(130)-oriented CGeNb3 surface (Cmcm)
functional: r²SCAN
work function: 4.27 eV

NaPd3Si2 (Imma), (011) surface
functional: GGA-PBEsol
work function: 3.38 eV